Simulation summary

formula; space group; observed; theory; result
LaAu3In; Cmcm; -; DFT (r2SCAN); "interband ε2 at 0.5 eV 112; interband ε2 at 0.75 eV 50; interband ε2 at 1 eV 33; interband ε2 at 1.25 eV 26; interband ε2 at 1.5 eV 23; interband ε2 at 2 eV 14"
AcMo(BO3)2; R-3; -; hybrid DFT (HSE06); theoretical electronic band gap 3.74 eV
Fe3CoNi6; P21/m; -; DFT (r2SCAN); "Fe 3d contribution to N(EF) in states per eV per Fe atom 0.61; Co 3d contribution to N(EF) in states per eV per Co atom 0.52; Ni 3d contribution to N(EF) in states per eV per Ni atom 0.48"
orthorhombic AgInSe2; -; AgInSe2 (I-42d): refractive index 2.6992 (at 1600 nm, in the basal plane, 298 K), refractive index 2.6274 (at 10000 nm, along c); r²SCAN+rVV10 shifted to the HSE06 gap; "refractive index n along [100] at λ = 589 nm 2.79; refractive index for 589 nm light polarised parallel to the b-axis 2.84; refractive index at 589 nm for light polarized along c 2.83"